{"formula": "(0001) face of beta-Si3N4 carrying 6.0 NH2 sites and 6.0 NH sites per nm²", "case": "band of the antisymmetric N-H stretch of weakly hydrogen-bonded NH2 bonded to Si (one mode per cell) at the reacting site after the step N-H* + SiMe2(NMe2)2 → N-SiMe(NMe2)2* + CH4, cell area 1.5 nm²", "xc": "r2SCAN+rVV10", "remark": "the product may have lower forms", "mean length of the stretching bonds [Å]": 1.012, "Cartesian force constant between the bond's two atoms (along the bond) [eV/Å²]": 41.6, "hydrogen-bond length from H to N [Å]": 2.25}
{"formula": "reactant complex for gas-phase abstraction from RuCl2(CO)3 by atomic hydrogen to give RuCl(CO)3 and HCl", "case": "spin-1/2 state", "xc": "r2SCAN-D4//ωB97X-D3(BJ)", "remark": "not checked against measurements", "enthalpy at 298 K relative to the separated reactants [kJ/mol]": -121.0}
{"formula": "amorphous In-Ga-Zn oxide (In:Ga:Zn = 1:4:1)", "case": "O atom (bonded to 1 In, 2 Ga and 1 Zn; 2.69 Å from the defect) at interstitial H (charge -1; as H on metal; nearest metals Ga at 1.6 Å, Ga at 2.5 Å, In at 2.7 Å, Ga at 2.9 Å and Ga at 3.4 Å)", "xc": "DFT-r2SCAN", "remark": "such values missed their lab check; a learned potential made the glass; usually not the lowest form at this charge", "quadrupole coupling C_Q of ¹⁷O [MHz]": 5.12, "field-gradient asymmetry η": 0.10}
{"formula": "amorphous SiO2 with 4.1 OH per 100 Å² of surface", "case": "tricarbonyl(2,3-dimethylbutadiene)ruthenium adsorbed on a full inhibitor layer of trimethoxy(propyl)silane (bound by Si(nPr)(OMe)3 + H* → SiC5H13O2* + CH4O; 2.8 per nm²), supercell area 1.45 nm², p_gas = 10 Pa", "xc": "transition-state theory on rev-vdW-DF2//r2SCAN+rVV10", "remark": "not checked against measurements; one patch of a glass that a learned potential made; the slab has a lower form; with estimated vibrations", "log10 of the equilibrium fractional coverage by the intact molecule, ignoring reactions (250 °C)": -10.1}
{"formula": "clean (100) surface of TiN", "case": "MoO2Cl2 adsorbed on a full inhibitor layer of 1,3-dimethylimidazol-2-ylidene (bound by IMe → C5H7N2* + ½ H2; 3.4 per nm²), less one molecule per cell,, 1.78 nm² supercell", "xc": "transition-state theory on rev-vdW-DF2//r2SCAN+rVV10", "remark": "not checked against measurements; its electronic state is in doubt; with estimated vibrations", "Arrhenius activation energy of molecular desorption (400 °C) [eV]": 3.99, "log10 of the rate constant of molecular desorption in s⁻¹ (250 °C)": -19.3, "log10 of the rate constant of molecular desorption in s⁻¹ (400 °C)": -10.8, "log10 of the rate constant of molecular desorption in s⁻¹ (550 °C)": -5.3}
{"formula": "bare Ru(0001)", "case": "bis(cyclopentadienyl)ruthenium adsorbed on a full inhibitor layer of trimethoxy(propyl)silane (bound by Si(nPr)(OMe)3 → SiC6H15O3* + ½ H2; 1.9 per nm²), 1.57 nm² cell", "xc": "r2SCAN+rVV10", "shortest distance from the molecule's Ru to an inhibitor's H [Å]": 3.02, "height of the precursor's Ru above the undisturbed layer's top heavy atom [Å]": 1.4, "net Bader charge of the adsorbed molecule [e]": 0.01}
{"formula": "hydrogen interstitial (H_i) in a-InGaZnO4 quenched at a rate of 3 K/ps", "case": "total charge -1, r(H–In)₁ = 1.75 Å, r(H–In)₂ = 1.91 Å, r(H···O) = 2.40 Å to the nearest O", "xc": "DFT-r2SCAN", "remark": "a learned potential made the glass; this method's wavenumbers just missed their lab check", "highest harmonic wavenumber of H [cm-1]": 1909, "Bader charge of H [e]": -0.41}
{"formula": "NH2 adsorbed on RhAl(110) exposing both Al and Rh atoms", "xc": "rev-vdW-DF2", "shortest bond from adsorbate N to surface Al [Å]": 1.92, "shortest bond from adsorbate N to surface Rh [Å]": 2.22, "N-H bond length within the adsorbate [Å]": 1.02}
{"formula": "surface-hydroxylated bixbyite-structured In2O3(111) bearing 3.4 bridge-bonded OH per nm²", "case": "C atom (in C2H5S; bonded to 3 H and C) of reacted EtSH (split into C2H5S (on In) and H (on O)), at a coverage of 0.56/nm²", "xc": "r2SCAN on r2SCAN+rVV10 geometries", "remark": "other products may be lower", "Bader charge of C (ground state) [e]": 0.06, "Bader charge of C (with the core hole, counting its charge) [e]": -1.06, "adsorbate's gain of Bader electrons with the core hole (which overstates the charge transfer)": 0.17}
{"formula": "TiSi2(111) surface reaction SiH4* → SiH3* + H* (C54 structure, Si-terminated slab, 10.3 at./nm² of preadsorbed Cl)", "case": "surface cell area 1.36 nm²", "xc": "RPBE//rev-vdW-DF2", "remark": "the layer has a lower arrangement that the search missed; the surface itself rearranges; counts from the reactant's rearranged layer; the top may be too high, as its layer is in a higher form than the reactant's; may include a further rebuilding of the surface", "energy of the transition state relative to the gas-phase reactant [eV]": 2.04}
{"formula": "a free-standing (-111) film of 5 cation layers cut from monoclinic (P21/c) ZrO2", "case": "with 1 HF taken up on each face per 44 Å² cell", "xc": "one-shot HSE06 on r2SCAN+rVV10 orbitals and geometries", "remark": "not checked against measurements; sensitive to the arrangement of H; the k-mesh can miss a band edge", "ionisation energy (mean of both faces) [eV]": 7.56, "electron affinity (mean of both faces) [eV]": 2.09, "calculated band gap (counting any surface states) [eV]": 5.47}
{"formula": "hydrogenated amorphous silicon carbonitride (SiCN:H) with 21% H (modelled as Si46N32C26H28)", "case": "reaction Si-C + HF → Si-F + H-C of one molecule with one Si-C bond, at one 1.96 Å bond picked for a low transition state, with the attacked Si bonded to 1 N and 3 C, and the leaving C to 4 Si at angles of 85°, 110° and 132° to the bond, at the transition state", "xc": "r2SCAN+rVV10", "remark": "the glass is a bond-switching model", "imaginary wavenumber with the rest of the glass held still [cm-1]": 243, "distance from the attacked Si to the leaving C [Å]": 2.17, "distance from the attacked Si to the molecule's F [Å]": 2.26, "distance from the molecule's F to the transferred H [Å]": 1.37, "distance from the leaving C to the transferred H [Å]": 1.23}
{"formula": "reaction AlCpI2* → AlI2* + (Cp)* on Al/Ir-terminated IrAl(110)", "xc": "optB88-vdW//rev-vdW-DF2", "remark": "this method puts whole depositions too far uphill", "reaction energy (each species adsorbed separately) [eV]": 0.22}
{"formula": "α-AlF3(01-12) carrying one AlF3 adspecies", "case": "ligand transfer F* + HCOOH → HCOO* + HF, which hands HCOO to the added Al atom (originally bonded to 5 F), 1.92 nm² surface cell", "xc": "r2SCAN+rVV10", "remark": "the product has a lower form", "zero-point correction to the reaction energy (from the separated reactants to the separated products) [eV]": -0.08}
{"formula": "Si-Si bond cleavage in SiF3-SiH3 (a cluster model of silicon) by F⁻ in aqueous solution", "case": "3 extra explicit H2O, [etchant] = 1 M, associative pathway", "xc": "DLPNO-CCSD(T)/CBS//B3LYP-D4 plus ωB97M-V/SMD solvation", "remark": "this method missed its lab check", "Gibbs energy of the reactant complex relative to the separated reactants (25 °C) [kJ/mol]": 49.9, "Gibbs energy of the first intermediate relative to the separated reactants (adduct, 25 °C) [kJ/mol]": -18.5, "Gibbs energy of the second transition state relative to the separated reactants (Si-O forms, 25 °C) [kJ/mol]": 5.0, "Gibbs energy of the second intermediate relative to the separated reactants (adduct, 25 °C) [kJ/mol]": 1.1, "Gibbs energy of the third transition state relative to the separated reactants (Si-Si breaks and 2 H transfers, 25 °C) [kJ/mol]": 63.4, "Gibbs energy of the product complex relative to the separated reactants (25 °C) [kJ/mol]": -136.4}
{"formula": "wurtzite Zn0.67Mg0.33O with uncompensated vacancies on 2.08% of the O sites", "case": "stress-free, one quasi-random Zn32Mg16O47 cell, lowest unconstrained path found for polarization reversal in 48 formula units", "xc": "HSE06 on r2SCAN+rVV10 geometries", "calculated band gap (at the transition state) [eV]": 2.48}